bare monoclinic HfO2(001), F atom (bonded to C, and to Hf of the surface; one of 2 alike) of intact adsorbed CHF3, coverage 0.95 per nm² | r2SCAN ΔSCF on r2SCAN+rVV10 geometries (remark: its lab check passed, but had no case like this; the surface is metastable, as it has a lower form; a bond of the surface opens) | F 1s core ionization energy (relative to the vacuum level of the surface with no adsorbate, calibrated using one experimental peak) 694.91 eV